{"formula": "Si(111), with one OH on each top Si atom, after replacing 0.9 OH per nm² by F", "case": "1.15 nm² cell", "xc": "r2SCAN+rVV10", "remark": "from a provisional projection", "back-bond strength as mean ICOHP before modification, Si–Si bonds that stay intact at surface Si bonding to 1 added F [eV]": -5.62, "mean ICOHP per intact Si–Si back bond in the modified surface, surface Si carrying 1 added F [eV]": -5.70}